- SnFe6LiGe3 (space group R3m, rhombohedral), -1.6% (0001) biaxial strain: SevenNet-l3i5 (machine-learned potential) strain-induced change in total energy 4.014 meV/atom, mean in-plane stress (negative in compression) -3.074 GPa
- titania (space group P6222, hexagonal): DFT (LDA) electron effective mass 1.15 m₀ [measured: TiO2 (anatase, I41/amd): electron mass 1 m_e (approximate)]